First-principles data

Within r²SCAN-D4//ωB97X-D3(BJ), the gas-phase dissociative electron attachment e⁻ + HfF2(NMe2)2 → HfF2(NMe2) + NMe2⁻ (remark: not checked against measurements) is found to have a reaction threshold energy from thermochemistry at 0 K of 3.38 eV.
Within CCSD(T)//ωB97X-D3(BJ), the gas-phase dissociative ionization e⁻ + AlMe(Me-amd) → AlMe⁺ + Me-amd + 2 e⁻ (Me-amd: N,N'-dimethylacetamidinato) (remark: not checked against measurements) is found to have a reaction threshold energy from thermochemistry at 0 K of 11.23 eV.
the gas-phase dissociative electron attachment e⁻ + WOF → WF + O⁻ was studied in r²SCAN-D4//ωB97X-D3(BJ) (remark: not checked against measurements), where its reaction threshold energy from thermochemistry at 0 K equals 6.34 eV.
dissociative ionization of gaseous CFClBrI into CFBrI + Cl⁺ + 2 e⁻ by electron impact was studied in r²SCAN-D4//ωB97X-D3(BJ), where its reaction threshold energy from thermochemistry at 0 K equals 16.01 eV.